Simulation summary

Calculations on CsScCdS3 (Cmcm) with r2SCAN yield an E_f of -1.55 eV/atom.
With PBEsol, we obtain for VCrPt2 (P4/mmm) (1 + 1 superlattice) an E_f of -0.34 eV/atom.
Calculations on Ce2NiZn3 (Pmm2) with PBEsol yield an E_f of -0.26 eV/atom.
With LDA, we obtain for Co2PtNi3 (P3m1) (remark: doubtful: it includes the strain energy of another functional's geometry) an E_f of 0.08 eV/atom.
Calculations on V4InGaC2 (P-6m2) (1 + 1 superlattice) with PBEsol yield an E_f of -0.51 eV/atom.
Calculations on HfTiInAl (P4mm) with r2SCAN yield an E_f of -0.34 eV/atom.
With r2SCAN, we obtain for Sc6HfZr (P-1) (2 + 2 superlattice) an E_f of 0.00 eV/atom.
With MS2, we obtain for Ir2SnPb (P-6m2) (remark: doubtful: it includes the strain energy of another functional's geometry) an E_f of 0.02 eV/atom.
With PBEsol, we obtain for CrAu5 (Cmmm) an E_f of 0.05 eV/atom.
Calculations on BaAu3Ga (I4mm) with PBEsol yield an E_f of -0.54 eV/atom.
Calculations on MgLa2CoCd (P4/mmm) with HSE06 (remark: doubtful: it includes the strain energy of another functional's geometry) yield an E_f of -0.08 eV/atom.
With SCAN+rVV10, we obtain for AgAlSe2 (Pmn21) (remark: doubtful: it includes the strain energy of another functional's geometry) an E_f of -0.58 eV/atom.
With r2SCAN, we obtain for ordered AlSe0.5S0.5 (Cmmm) (1 + 1 superlattice) an E_f of -0.70 eV/atom.
With PBEsol, we obtain for Sr2BiBr (R-3m) an E_f of -1.42 eV/atom.
Calculations on Sc4IrNi2Zn (R-3m) with PBEsol yield an E_f of -0.61 eV/atom.
Calculations on BaCuSeF (P4/nmm) with SevenNet-0 (machine-learned potential) yield an E_f of -2.03 eV/atom.